AgNiIn(100) surface [I4mm, no. 107], 7.9 Å thick film; GGA-PBEsol; calculated E_gap: 0.00 eV
GeSi2 [P-3m1, no. 164], Si-site Ga (next to 1 Ge and 3 Si), biaxial ε∥ = -1.2% in (0001) ({111} in cubic indices), 1/36 substitution; r2SCAN+rVV10; substitutional energy: 0.35 eV
TaW2 [Fmmm, no. 69]; GGA-PBE; V/N: 16.6 Å^3/atom
AuBr [P42/ncm], sheet, 2 layers; SCAN; direction-averaged hole mass mh (harmonic mean): 0.378 m_0
CaZn3O4 [Amm2], (010) surface, 11.8 Å film; HSE06@PBE; electron affinity χ: 3.74 eV
SrAl4 [I4/mmm, no. 139], Sr-site Ba, substituted fraction x = 1/5; r²SCAN; near-Fermi-level density of states (DOS, window half-width ≈ 0.4 eV): 0.253 states/eV per atom
ordered NiSi0.25Ge0.75 [Pm, no. 6], neutral Ni vacancy defect (site 4 of 4), 32-site supercell, all Δμ = 0 relative to the elemental phases; PET-OMat-S (machine-learned potential); energy of formation: 1.25 eV
Mn3Ir [P6_3/mmc, no. 194]; GGA-PBEsol; V/N: 11.3 Å^3/atom
Li5NbO5 [C2/m, no. 12], Li-site Zn (site 2 of 3), substituted fraction x = 1/15; MACE-MPA-0+D3(BJ) (machine-learned potential); substitutional energy: 2.20 eV
NbSe2 [P63/mmc], sheet, 3 layers; PBE+D3(BJ); average nearest-neighbor distance ⟨dNN⟩: 2.592 Å; z_max − z_min of the atomic positions: 15.62 Å; mean layer spacing: 6.117 Å
ordered Cd0.5Zn0.5O(11-20) surface [P3m1, no. 156], 8.4 Å thick film; HSE03; electron affinity χ: 4.51 eV
ordered GaAs0.2Sb0.8(100) surface [I-4, no. 82], 19.0 Å thick film; GGA-PBEsol; ionization potential: 4.75 eV